DFT results

Compound & Symmetry & Method & Formation enthalpy [eV atom⁻¹] \\
\hline
triclinic Mo4WAl3O20 & P-1, no. 2 & r2SCAN+U & -2.2 \\
orthorhombic WTeO6 & Imma, no. 74 & r2SCAN+U & -1.6 \\